{"formula": "TbAl2", "sg": "Fd-3m", "xc": "DFT-r2SCAN", "remark": "4f moments left out", "net magnetic moment μ [μB/atom]": 0.00, "lab value": "saturation moment per atom 2.87 μB"}
{"formula": "Zr2CuGe4", "sg": "Cmcm", "case": "interstitial He", "xc": "DFT-r2SCAN", "E_bind (single He interstitial) [eV]": -2.73, "relaxation volume of one He interstitial [Å3]": 7.8, "net spin moment change of the simulation cell after inserting one helium atom [μ_B]": 0.00}
{"formula": "BiSbS3", "sg": "Pnma, #62", "xc": "DFT-HSE06", "calculated band gap [eV]": 1.90}
{"formula": "Ba2MgAl4Si", "sg": "Pmmn", "xc": "DFT-PBE", "net magnetic moment μ [μB/atom]": 0.00}
{"formula": "neutral VV center in 3C-SiC with two back Sn atoms", "xc": "r²SCAN hyperfine tensor", "anisotropic hyperfine constant b of ¹³C at C1 [MHz]": 21.4}
{"formula": "BaNi2P2", "sg": "I4/mmm, #139", "case": "(103) facet, spin polarization neglected", "xc": "DFT-PBE", "γ_surf [J/m2]": 0.62}
{"formula": "Na-doped (10^18.5 cm⁻³) SnS alloyed with 50% SnSe and grown at 550 °C with an anion share of 0.9", "xc": "Our DFT code (r²SCAN)", "log₁₀(p/cm⁻³)": 20.08, "log₁₀ of the concentration of compensating charges in cm⁻³": 13.95, "log₁₀ solid solubility (cm⁻³)": 20.51, "dopant chemical potential relative to saturation [eV]": -0.460}
{"formula": "Pr2Co2Si2I", "sg": "P21/m", "xc": "DFT-r2SCAN", "remark": "4f moments left out; the magnetic order is undecided", "net magnetic moment μ [μB/atom]": 0.00}
{"formula": "LaRhSi", "sg": "P4/nmm, #129", "xc": "DFT-r2SCAN", "volume per atom [Å³/atom]": 22.0}
{"formula": "beta-NaN3", "xc": "HSE06+D3", "volume per atom [Å³/atom]": 14.1}
{"formula": "−0.7%-strained cubic SiC(111) with its carbon face terminated by equal fractions of CN, fluorine and phosphorus", "xc": "VASP (PBE)", "E_graft [eV per site]": 0.658, "depth of the valence band maximum below the vacuum level [eV]": 9.10, "E_ea [eV]": 7.79}
{"formula": "Cu2Al2SeS3", "sg": "C2, #5", "xc": "DD-r²SCANH with spin-orbit coupling", "calculated band gap [eV]": 3.25}
{"formula": "BaBe2O3", "sg": "R3, #146", "case": "(0001) facet", "xc": "r²SCAN+rVV10", "γ_surf [J/m2]": 0.35}
{"formula": "CsRu2P2", "sg": "Amm2, #38", "xc": "r²SCAN+rVV10", "net magnetic moment μ [μB/atom]": 0.00}
{"formula": "Si in MFS-type silica with 3 Ge", "xc": "Our DFT code (PBE-D3)", "CH3CN binding strength [kJ/mol]": 59.9, "theoretical density [g/cc]": 2.01, "PLD [Å]": 4.4}
{"formula": "LiBeAs", "sg": "P4/nmm, #129", "xc": "r²SCAN+rVV10", "theoretical density [g/cc]": 3.52, "energy relative to competing phases [meV per atom]": -122, "cohesive energy of the solid [eV atom⁻¹]": 3.43, "lab value": "density 3.41 g/cm³ (ZrSiS type, single crystal)"}